Calculated properties

calcium carbide Ca<sub>2</sub>C<sub>3</sub> in #12 by r²SCAN => formation energy from the elements -0.3 eV per atom
CaYPt<sub>2</sub> intermetallic in #38 by GGA-PBEsol => formation energy from the elements -1.0 eV per atom
ordered InAs<sub>0.75</sub>P<sub>0.25</sub> in #221 by PET-OMAD-S (machine-learned potential) => formation energy from the elements 0.0 eV per atom
AgAuCuVTe4 in P222 by OFR2 => formation energy from the elements -0.2 eV per atom
MoIr in Cmmm by MACE-MPA-0 (machine-learned potential) => formation energy from the elements -0.2 eV per atom
NbNi<sub>4</sub> intermetallic in #87 by r²SCAN => formation energy from the elements -0.2 eV per atom
ordered Hf<sub>1.5</sub>Ti<sub>0.5</sub>BiP in #156 by HSE => formation energy from the elements -0.9 eV per atom
strontium silver phosphide SrAg<sub>2</sub>P<sub>2</sub> in #139 by r²SCAN => formation energy from the elements -0.5 eV per atom
calcium phosphide CaP<sub>2</sub> in #11 by GGA-PBEsol => formation energy from the elements -0.8 eV per atom
Na2BaPtO4 in I-4m2 by OFR2 => formation energy from the elements -1.5 eV per atom
ScZn<sub>5</sub> intermetallic in #216 by LDA => formation energy from the elements -0.1 eV per atom
tin manganese telluride Sn<sub>2</sub>MnTe<sub>4</sub> in #12 by rVV10 (remark: doubtful: it includes the strain energy of another functional's geometry) => formation energy from the elements -0.1 eV per atom